DFT results

Task: estimate the PBEsol result for GaN (wurtzite), Lu content 50% of cation sites (zero pressure, one Ga24Lu24N48 SQS, single-domain state) (remark: the same calculation in r2SCAN+rVV10 missed its lab check).
Answer: piezoelectric coefficient d33 36.4 pm/V, piezoelectric coefficient d31 -13.9 pm/V, piezoelectric coefficient d15 -2.9 pm/V and d33,f with in-plane substrate clamping, along c 15.28 pm/V

Q: What does r2SCAN+rVV10 give for AlN (wurtzite), In content 8.33% and La content 8.33% of cation sites (zero external stress, random alloy modelled by one Al40In4La4N48 SQS) (remark: the same calculation in HSE06 missed its lab check)?
A: The calculated energy gap (counting any defect levels) is 2.71 eV.

Task: estimate the rev-vdW-DF2 result for NH on Ru(0001) (slab cell with a surface area of 1.02 nm²).
Answer: average formation energy per adsorbate with respect to NH3 and H2 gases, 1.0 adsorbates/nm² -0.81 eV, average formation energy per adsorbate with respect to NH3 and H2 gases, 3.9 adsorbates/nm² -0.72 eV, average formation energy per adsorbate with respect to NH3 and H2 gases, 5.9 adsorbates/nm² -0.58 eV, average formation energy per adsorbate with respect to NH3 and H2 gases, 7.9 adsorbates/nm² -0.53 eV, average formation energy per adsorbate with respect to NH3 and H2 gases, 9.8 adsorbates/nm² -0.44 eV and average formation energy per adsorbate with respect to NH3 and H2 gases, 11.8 adsorbates/nm² -0.29 eV

Task: estimate the B2GP-PLYP-D3(BJ)//ωB97X-D3(BJ) result for the formation of the CHF2⁺/CN⁻ ion pair in electron collisions with free CHF2CN molecules (parent molecule: difluoroacetonitrile) (remark: not checked against measurements).
Answer: 0 K thermochemical limit for the reaction 9.62 eV

Task: estimate the PBE0-D3(BJ)/SMD//B3LYP-D4 result for Si–N bond cleavage by F⁻ in the silicon nitride cluster model Si(NH2)3-NH2 in aqueous solution (extra explicit waters: 3, etchant: 1 M, mechanism: associative) (remark: this method missed its lab check).
Answer: ΔGPC relative to isolated reactants (T = 25 °C) 2.1 kJ mol⁻¹

Q: What does transition-state theory on ωB97M(2)//PBE0-D3(BJ) give for the gas-phase reaction HfCl3(NHMe) → HfHCl3 + HN=CH2 (remark: not checked against measurements; the saddle lies below the separated products)?
A: The log10(k∞/s⁻¹) at 200 °C is -8.5, the log10(k∞/s⁻¹) at 300 °C is -4.5 and the log10(k∞/s⁻¹) at 400 °C is -1.9.

Task: estimate the detailed balance with unit sticking on RPBE//rev-vdW-DF2 result for HCOOH on Mo(111) (remark: the same calculation in rev-vdW-DF2 missed its lab check on binding energies).
Answer: log10 k_des (s⁻¹) at 200 °C 7.7, log10 k_des (s⁻¹) at 300 °C 9.3 and log10 k_des (s⁻¹) at 400 °C 10.4

Task: estimate the optB86b-vdW on r2SCAN geometries result for germanium diffusing by the vacancy mechanism in Al3Sc intermetallic (#221) (Al-site species + V_Al pair, chemical-potential range cut off by elemental precipitation or spontaneous vacancies, stability against other compounds not imposed) (remark: the same calculation in r2SCAN missed its lab check; diffusion in real samples may be far faster).
Answer: diffusion activation energy at the equilibrium vacancy concentration under Al-rich conditions 2.29 eV and diffusion activation energy at the equilibrium vacancy concentration under Sc-rich conditions 1.65 eV

Q: What does r2SCAN+rVV10 give for P21/c monoclinic ZrO2 with 6.25% Gd and 3.12% Ce cation-site substitution and 1.56% compensating O-site vacancies (zero external stress, random alloy modelled by one Zr29Gd2CeO63 SQS)?
A: The calculated density is 5.992 g/cm3 and the effective polar phonon frequency ω_eff is 335 cm^-1.

Task: estimate the HSE06 ΔSCF on r2SCAN+rVV10 geometries result for a C atom (in C6O6W; bonded to O and W; one of 5 alike) of reacted W(CO)6 (turned into C6H2NO6W (with NH2 from the slab, on Si)) on β-Si3N4(0001) with 6.0 NH2 and 6.0 NH per nm² (coverage 0.67 per nm²) (remark: its lab check passed, but had no case like this; other products may be lower).
Answer: binding energy Eb of the carbon 1s level with respect to the vacuum level of the surface without adsorbates (calibrated to one measured line) 291.14 eV

Q: What does r2SCAN-D4//PBE0-D3(BJ) give for the gas-phase reaction TeH(OEt) → TeH(OH) + C2H4 (remark: not checked against measurements)?
A: The molar enthalpy of reaction, Δ_rH_m, at 298 K is 69.5 kJ mol⁻¹.

Q: What does optB88-vdW//r2SCAN+rVV10 give for the reaction [C4H9S]* + Ru(C6H6)(chd) → [C4H9S]Ru(C6H6)* + chd (Ru(C6H6)(chd) = (benzene)(1,3-cyclohexadiene)ruthenium) at a full inhibitor layer of butanethiol (bound by BuSH → C4H9S* + ½ H2; 5.6 per nm²) on pristine (100) surface of TiN (in-plane cell area 1.78 nm²) (remark: not checked against measurements; from a constrained structure, not a true saddle; its electronic state is in doubt; the reference layer relaxed to a lower form)?
A: The transition-state level, with the zero of energy at the separated reactants is 5.10 eV and the activation energy from the adsorbed state is 5.71 eV.

Q: What does PBEsol give for the Mo solute atom at the (111) surface of Cu (#225) (substitutional Mo on an edge Cu site of the {100}-microfaceted (A) step of unreconstructed (557), terrace width 12.4 Å, Mo spacing 7.6 Å along the step)?
A: The atomic magnetic moment of molybdenum is 2.1 μ_B.

Task: estimate the PBE0-D3(BJ)//ωB97X-D3(BJ) result for H atom elimination from BH(PH3) upon gas-phase electron capture to leave the B(PH3)⁻ anion (remark: not checked against measurements).
Answer: 0 K thermochemical limit for the reaction 3.16 eV

Task: estimate the B2GP-PLYP-D3(BJ)//ωB97X-D3(BJ) result for the gas-phase dissociative ionization e⁻ + HfMeCl → HfCl + CH3⁺ + 2 e⁻ (remark: not checked against measurements; spin-contaminated).
Answer: 0 K thermochemical limit for the reaction 12.84 eV

Task: estimate the r2SCAN result for antipolar orthorhombic Hf0.5Zr0.5O2 (space group Pbca) in which gallium and scandium substitute for 3.12% and 3.12% of the cations, respectively, and 1.56% of the oxygen sites are left empty to compensate (zero external stress, random alloy modelled by one Hf15Zr15GaScO63 SQS) (remark: not checked against measurements).
Answer: energy relative to the polar orthorhombic Pca2_1 phase -9.6 meV per formula unit